the barium copper oxide BaCu2O3 [#65] was studied in r²SCAN, where its E_hull equals 11 meV atom⁻¹, its energy of cohesion equals 4.55 eV per atom and its volumetric mass density equals 5.79 g/cm3.
NbF4 [I4/mmm] was studied in r2SCAN+rVV10, where its monolayer thickness between outermost atomic centers equals 3.72 angstrom, its monolayer strain on release from the crystal equals 0.5 %, its interlayer d-spacing of the bulk equals 3.91 angstrom and its min. interlayer contact length equals 2.89 angstrom.
Within r²SCAN, the (100) surface of TTCP [#4] (terminated by Ca over CaO, 2 O and O) is found to have an outward relaxation of surface Ca atoms relative to the slab center of -0.18 angstrom.
Within r2SCAN+rVV10 with HSE06 band edges, the tellurium vacancy (V_Te) in Cu2ZnGeTe3S [#8] (Wyckoff position 2a at (0.61, 0, 0.2), chemical potentials most favourable to the defect) (remark: further charges may be stable) is found to have a defect formation energy with EF halfway between the VBM and CBM of 1.65 eV.
A nitrogen dopant on a sulfur site (N_S) in KSnPS4 [#14] (Wyck. 4e, frac. coords [0.13, 0.08, 0.93]) was studied in HSE (remark: further charges may be stable), where its (1+/1-) defect level above the top of the valence band equals 0.64 eV and its (1+/1-) defect level below the bottom of the conduction band equals 1.92 eV.
Within r²SCAN, a neutral Mn vacancy in La2Mn2O3Se2 [I4/mmm] (Mn-rich) is found to have an energy of formation of 1.57 eV.
A cobalt dopant on a calcium site (Co_Ca) in BaCa2Si3O9 [#2] (Wyckoff 2i, at 0.27 0.22 0.49 in direct coordinates) was studied in r2SCAN with HSE06 band edges, where its zero-phonon line energy E_ZPL for capture of an electron by the defect with charge +1 equals 4.81 eV, its Franck–Condon shift for electron capture at charge +1 equals 1.17 eV, its mean phonon energy Eph for capture of an electron by the +1 charge state equals 77 meV, its lower-bound Huang-Rhys factor for capture of an electron by the defect with charge +1 equals 15.3, its classical barrier for nonradiative electron capture in the +1 charge state equals 2.82 eV and its peak emission energy Eem for electron capture at charge +1 (if radiative) equals 3.64 eV.
Hole self-trapping in lanthanum zinc palladium oxide La2ZnPdO6 [#14] was studied in r²SCAN, where its trapping energy E_trap equals 0.15 eV, its level position above the VBM equals 0.46 eV and its lattice deformation energy equals 0.31 eV.
Within r2SCAN with HSE06 band edges, Ce on Sr's site in Sr3InRhO6 [R-3c] (in the growth that favours it most) (remark: further charges may be stable) is found to have a defect formation energy with EF halfway between the VBM and CBM of 1.76 eV.
Within r²SCAN, the (101) surface of zinc cobalt palladium oxide ZnCoPdO4 [#74] (terminated by Zn over 3 O, from the bulk band edges) is found to have an electron affinity (EA) of 5.41 eV.
Within HSE, Ta vacancy in Ba2InTaO6 [Fm-3m] (remark: further charges may be stable) is found to have a (3+/2+) defect level above the top of the valence band of 0.97 eV, a (3+/2+) defect level below the bottom of the conduction band of 4.91 eV, a (2+/1-) defect level above the top of the valence band of 1.61 eV, a (2+/1-) defect level below the bottom of the conduction band of 4.27 eV, a (1-/5-) defect level above the top of the valence band of 2.13 eV and a (1-/5-) defect level below the bottom of the conduction band of 3.75 eV.
An iron dopant on a magnesium site (Fe_Mg) in orthorhombic magnesium germanium nitride [#33] (optimal growth conditions for forming the defect) was studied in r2SCAN with HSE06 band edges, where its defect formation energy with EF halfway between the VBM and CBM equals 1.74 eV.
A nitrogen dopant on an oxygen site (N_O) in lanthanum bismuth oxide La4Bi2O9 [#1] (Wyckoff position 1a at (0.82, 0.83, 0.17), chemical potentials most favourable to the defect) was studied in r2SCAN with HSE06 band edges, where its formation energy at the VBM for charge state +3 equals 0.90 eV, its formation energy at the VBM for charge state +2 equals 0.95 eV, its formation energy at the VBM for charge state 0 equals 3.81 eV and its formation energy at the VBM for charge state -1 equals 5.01 eV.
Within PBE0, a defect pair of a hafnium dopant on an aluminum site and the nitrogen vacancy (Hf_Al–V_N) in wurtzite aluminum nitride [#186] (remark: Hf_Al–v_N(+4) may not be converged; at or just beyond a band edge in HSE06) is found to have a (4+/3+) defect level above the top of the valence band of 0.24 eV and a (4+/3+) defect level below the bottom of the conduction band of 6.09 eV.
A lithium dopant on a zinc site (Li_Zn) in zinc indium gallium oxide Zn3InGaO6 [#160] (Wyckoff position 3a (0, 0, 0.12)) was studied in r2SCAN with HSE06 band edges, where its (0/1-) defect level above the top of the valence band equals 0.65 eV and its (0/1-) defect level below the bottom of the conduction band equals 2.15 eV.
The oxygen vacancy (V_O) in BTO [#38] (Wyck. 4e, frac. coords [0.5, 0.24, 0.27]) was studied in r2SCAN with HSE06 band edges (remark: further charges may be stable; By its imaginary polar vibration the perfect crystal would distort at 0 K, and these numbers are for the undistorted form), where its (2+/1+) defect level above the top of the valence band equals 3.54 eV and its (2+/1+) defect level below the bottom of the conduction band equals 0.20 eV.